With HSE06@PBE, we obtain for an isolated sheet of GaTe (on the lattice of GaSe) a VBM depth below vacuum of 4.59 eV.